Task: estimate the r2SCAN+rVV10 result for WMoTa2S8 (space group Pmm2).
Answer: atomic volume 19 Å³/atom

Task: estimate the MACE-MPA-0+D3(BJ) (machine-learned potential) result for Mg2GeO4 (space group Pbam).
Answer: heat of formation -2.5 eV atom⁻¹